Simulation summary

Task: estimate the r2SCAN meta-GGA result for the 197Au Mössbauer spectrum of NiPd8Au2 (space group P-1).
Answer: Mössbauer quadrupole splitting of gold -0.30 mm/s, EFG Vzz (Au) -2.48 ×10²¹ V/m² and EFG asymmetry parameter η at the Au site 0.94

Task: estimate the r2SCAN meta-GGA result for the Mössbauer signal from 197Au nuclei in Hf-Rh-Au compound HfRhAu (space group No. 129).
Answer: Mössbauer quadrupole splitting of gold -2.06 mm/s, EFG Vzz (Au) -19.4 ×10²¹ V/m² and EFG asymmetry parameter η at the Au site 0.00

Task: estimate the HSE06 with a spin-orbit shift result for Bi2Te2S on WSe2.
Answer: calculated Eg(WSe2) 1.720 eV and calculated Eg(Bi2Te2S) 0.576 eV

Q: What does r2SCAN meta-GGA give for AgRhIrO6 (space group P-31c)?
A: The Ir quadrupolar coupling magnitude is 86.8 MHz and the highest ν_NQR(Ir) is 44.0 MHz.

Q: What does r2SCAN meta-GGA give for CrON (space group No. 12)?
A: The EFG asymmetry parameter η at the Cr site is 0.20.

Q: What does r2SCAN meta-GGA give for indium metaphosphate (space group No. 9)?
A: The one-dimensional rms displacement of In atoms at 0 K is 0.035 Å, the one-dimensional rms displacement of P atoms at 0 K is 0.041 Å and the one-dimensional rms displacement of O atoms at 0 K is 0.062 Å.

Q: What does r²SCAN shifted to the HSE06 gap give for the samarium iridium oxide Sm5Ir2O12 (space group No. 12) (remark: 4f levels left out)?
A: The calculated absorption onset energy minus bandgap is 0.02 eV, the direct absorption onset at α = 10 μm⁻¹ is 1.06 eV, the direct optical absorption coefficient α at λ = 589 nm is 9.9 per μm and the ideal solar cell efficiency η (thickness L = 0.5 μm, direct absorption) is 25.1 %.

Task: estimate the HSE06 hybrid DFT result for the magnesium chromium oxide Mg3Cr3O8 (space group No. 166).
Answer: calculated band gap 0.40 eV

Q: What does GW (G₀W₀@r²SCAN) give for lisiguangite (BiCuPtS3)?
A: The calculated smallest direct gap is 1.08 eV, the calculated electronic band gap Eg with SOC included is 0.83 eV and the calculated lowest direct bandgap including spin-orbit interaction is 0.85 eV.

Q: What does r2SCAN meta-GGA give for Rb2IrBr2F4 (space group No. 139)?
A: The calculated electronic band gap Eg with SOC included is 0.50 eV.

Task: estimate the r2SCAN meta-GGA result for the barium iron rhodium oxide Ba3Fe2RhO9 (space group No. 186).
Answer: TC 336 K, mean-field estimate of the ordering temperature 678 K, Weiss temperature θW -732 K, magnon bandwidth 93 meV, spin-wave stiffness 451 meV Å² and exchange stiffness constant Aex 2.7 pJ/m

Task: estimate the HSE06 + SOC result for holes in Zr-Fe-Pd-Bi compound Zr2FePdBi2 (space group No. 122).
Answer: Seebeck coefficient S at T = 300 K and doping concentration 1e+18 cm⁻³ 656 μV K⁻¹, Seebeck coefficient S at T = 300 K and doping concentration 1e+19 cm⁻³ 458 μV K⁻¹, Seebeck coefficient S at T = 300 K and doping concentration 1e+20 cm⁻³ 265 μV K⁻¹ and Seebeck coefficient S at T = 300 K and doping concentration 1e+21 cm⁻³ 106 μV K⁻¹

Task: estimate the r²SCAN+U+rVV10 result for the manganese gold bromide Mn2AuBr8 (space group No. 12).
Answer: Au quadrupolar coupling magnitude 53.3 MHz and highest ν_NQR(Au) 26.7 MHz

Q: What does HSE06 + SOC give for SnGeTe2 (space group R3m)?
A: The undoped Seebeck coefficient α at 300 K (scattering rate ∝ DOS) is -2 μV K⁻¹.

Q: What does r²SCAN + SOC give for the Fe-Ni-Rh compound Fe3Ni2Rh2 (space group No. 12)?
A: The orbital moment μL of Ni for spins parallel to [−0.42 0 1] is 0.056 μB, the orbital moment μL of Rh for spins parallel to [−0.42 0 1] is 0.056 μB, the orbital moment μL of Ni for spins parallel to [1 0 0.93] is 0.063 μB and the orbital moment μL of Rh for spins parallel to [1 0 0.93] is 0.057 μB.

Q: What does r2SCAN meta-GGA give for Y3PtAg2 (space group P-3m1)?
A: The EFG Vzz (Pt) is -2.10 ×10²¹ V/m², the EFG asymmetry parameter η at the Pt site is 0.00 and the EFG Vzz (Ag) is 0.03 ×10²¹ V/m².

Q: What does r2SCAN meta-GGA give for silver orthosilicate (space group No. 86) (300 K)?
A: The heat-capacity-weighted relative anharmonic linewidth (% of phonon frequency) is 4.4.

Task: estimate the GW (G₀W₀@r²SCAN) result for Cu2BeSiSe4 (space group I-42m).
Answer: calculated band gap 1.89 eV

Task: estimate the DD-RSH-CAM result for Sb-site O (O_Sb) in Ga2SbP (space group No. 122).
Answer: transition level (1+/1-) above Ev 0.71 eV and transition level (1+/1-) below Ec 0.92 eV

Task: estimate the r²SCAN+rVV10 result for the Mössbauer signal from 197Au nuclei in strontium gold protactinium sulfide Sr2AuPaS5 (space group No. 36).
Answer: Mössbauer quadrupole splitting of gold 4.01 mm/s, EFG Vzz (Au) 35.8 ×10²¹ V/m² and EFG asymmetry parameter η at the Au site 0.59

Task: estimate the r²SCAN + SOC result for the Fe-Ni compound Fe13Ni3 (space group No. 38).
Answer: MAE per unit volume 0.16 MJ/m³, MAE 0.012 meV per magnetic atom, μ₀H_K 0.17 T, magnetic hardness parameter √(K/(μ₀M_s²)) 0.19 and BH_max limit 297 kJ/m³

Q: What does r²SCAN+rVV10 give for the barium silver neptunium selenide Ba2AgNpSe5 (space group No. 36)?
A: The energy above hull (E_hull) is 43 meV per atom.

Q: What does r²SCAN+rVV10 and r²SCAN give for PdSiSe3 (space group No. 12)?
A: The m* (hole polaron) is 1.3 m0.

Task: estimate the r2SCAN meta-GGA result for CoRh2Ir2 (space group Immm).
Answer: EFG asymmetry parameter η at the Co site 0.33 and EFG asymmetry parameter η at the Rh site 0.25

Task: estimate the r2SCAN meta-GGA result for the potassium neodymium iridium oxide K2Nd2IrO7 (space group No. 167).
Answer: Ir quadrupolar coupling magnitude 123 MHz and highest ν_NQR(Ir) 61.3 MHz

Q: What does r2SCAN meta-GGA give for Cd2Ge2AsP3 (space group No. 5)?
A: The rms displacement of As along the a axis at 298 K is 0.102 Å, the √⟨u_b²⟩ of As at 298 K is 0.090 Å, the As c-axis RMS displacement at 298 K is 0.092 Å, the rms displacement of P along the a axis at 298 K is 0.092 Å, the √⟨u_b²⟩ of P at 298 K is 0.091 Å and the P c-axis RMS displacement at 298 K is 0.090 Å.

Task: estimate the r²SCAN with HSE06 band edges result for S on O's site in CaZnOS (space group P63mc) (in the growth that favours it most).
Answer: defect formation energy with EF halfway between the VBM and CBM 1.02 eV

Task: estimate the r²SCAN+rVV10 result for the strontium copper nitride Sr8CuN2 (space group No. 12).
Answer: density of states at the Fermi level 0.46 per eV per atom and band value of the electronic specific heat coefficient 11.8 mJ/(mol K²)

Task: estimate the r2SCAN meta-GGA result for the Sc-Au-Zn compound ScAu2Zn4 (space group No. 136).
Answer: EFG Vzz (Au) 23.6 ×10²¹ V/m² and EFG asymmetry parameter η at the Au site 0.59

Task: estimate the r2SCAN meta-GGA result for the Mössbauer signal from 193Ir nuclei in Nb-Ni-Ir compound NbNi2Ir (space group No. 63).
Answer: Mössbauer quadrupole splitting of iridium 2.11 mm/s, EFG Vzz (Ir) 12.7 ×10²¹ V/m² and EFG asymmetry parameter η at the Ir site 0.71

Q: What does HSE06 hybrid DFT give for a complex of an O interstitial and H in an interstitial position (O_i–H_i) in monoclinic hafnium dioxide (space group No. 14)?
A: The metastable triple donor level (3+/2+) above Ev is 0.77 eV, the metastable triple donor level (3+/2+) below Ec is 4.95 eV, the metastable double donor level (2+/1+) above Ev is 0.57 eV, the metastable double donor level (2+/1+) below Ec is 5.15 eV, the metastable donor level (1+/0) above Ev is 2.52 eV and the metastable donor level (1+/0) below Ec is 3.20 eV.

Q: What does r2SCAN meta-GGA give for the Co-Ni-Pt compound CoNi5Pt6 (space group No. 65)?
A: The EFG Vzz (Co) is 3.32 ×10²¹ V/m², the EFG asymmetry parameter η at the Co site is 0.12, the Co quadrupolar coupling magnitude is 33.8 MHz and the highest ν_NQR(Co) is 7.22 MHz.